{"compound": "Ba2Ca3As2O2", "space_group": "I4/mmm, No. 139", "method": "DFT (PBEsol)", "ΔEf [eV per atom]": -1.83}
{"compound": "Cd5ZnSSe5", "space_group": "Pm", "system": "+1.2% uniaxial strain along [010]", "method": "HSE06@PBE", "computed min. direct gap [eV]": 1.320}
{"compound": "La2FeAlO6", "space_group": "P4/mmm, No. 123", "method": "DFT (PBE)", "remark": "doubtful", "average DOS within approximately ±0.2 eV of the Fermi level [states/eV per atom]": 0.336, "largest single-site spin moment (m_max) [Bohr magnetons]": 1.492}
{"compound": "sibirskite (CaHBO3)", "system": "under biaxial strain of -1% in the (001) plane", "method": "DFT (PBE)", "longest Ca bond length in the first coordination shell [Å]": 2.416, "out-of-plane strain ε⊥ for the (001) orientation [%]": 1.217}
{"compound": "LiMgZnMn3O8", "space_group": "R3m, No. 160", "method": "optB88-vdW", "average DOS within approximately ±0.4 eV of the Fermi level [states/eV per atom]": 0.232, "spin polarisation of the electronic states near the Fermi level [%]": -91.77, "largest single-site spin moment (m_max) [Bohr magnetons]": 2.421}
{"compound": "ScGaAlN3", "space_group": "P3m1, No. 156", "method": "HSE06 hybrid DFT", "computed bandgap [eV]": 3.73}
{"compound": "WSiC2", "space_group": "R3m, No. 160", "method": "DFT (PBE)", "ΔEf [eV per atom]": 0.28}
{"compound": "LaMnO3", "space_group": "R-3c", "system": "spins alternating (0001) planes", "method": "DFT (PBE)", "remark": "doubtful: it includes the strain energy of another functional's geometry", "E − EFM (FM-initialized reference) [meV per Mn atom]": 187.3}
{"compound": "CoCu", "space_group": "P-6m2, No. 187", "system": "uniaxially strained by +2% along [11-20], zero transverse strain", "method": "DFT (PBEsol)", "total magnetic moment per atom [μ_B/atom]": 0.78}
{"compound": "Pd3Ni3GeSi2", "space_group": "P-6, No. 174", "method": "DFT (PBEsol)", "average volume per atom [Å3/atom]": 12.6}
{"compound": "Rb2Au2I5Cl", "space_group": "Cm, No. 8", "system": "under biaxial strain of -3% in the (100) plane", "method": "DFT (PBEsol)", "computed min. direct gap [eV]": 0.244}
{"compound": "Al6P5As", "space_group": "P-4m2", "method": "DFT (PBEsol)", "lowest q = 0 optical phonon frequency ν_opt (minus sign if imaginary) [cm^-1]": 76.46, "ε∞ (isotropic average)": 8.518}